With GGA-PBEsol, we obtain for europium platinum silicide (EuPt$_{2}$Si$_{2}$) [Fmmm] a maximum local spin moment of 6.647 μ_B. Calculations on the (110) face of cesium chromium telluride (Cs$_{4}$CrTe$_{4}$) [I-42m] (thickness t = 5.3 Å) with BEEF-vdW yield a maximum local spin moment of 2.469 μ_B. Calculations on a two-dimensional crystal of CaCl$_4$Mn [#10] (1 layer) with HSE yield a maximum local spin moment of 4.583 μ_B. Calculations on vanadium monoselenide [Cmcm] with mBEEF yield a maximum local spin moment of 2.536 μ_B.